First-principles data

* Zr3SeS5 [Pmn2_1], (011) surface plane: r2SCAN+rVV10 E_surf 0.4 J/m2
* Au3Ge2Si3P6 [I-43m], temperature: 900, bands: hse06, carriers: holes, doping: 19: perturbation theory (r2SCAN) electronic contribution to the dielectric constant as entered in AMSET 21.1